DFT results

CdO (Fm-3m, #225), (001) biaxial strain, ε = +1.6% by LDA => computed VBM–CBM gap 0.00 eV [measured: unstrained CdO (rocksalt, Fm-3m): band gap = 0.84 eV (300 K, indirect)]